(001)-oriented β-bismuth arsenate surface, 11.9 Å film by HSE06@PBE -> calculated smallest direct gap 3.966 eV
Mg2SSe (space group R3m) by HSE06@PBE -> calculated smallest direct gap 3.545 eV